{"compound": "AgGaCl4 (silver tetrachlorogallate)", "space_group": "P21/c, #14", "method": "TASK", "calculated excess of the least direct gap over the band gap in TASK [eV]": 0.00}
{"compound": "alpha-AlF3", "space_group": "R-3c", "method": "TASK", "calculated excess of the least direct gap over the band gap in TASK [eV]": 0.00}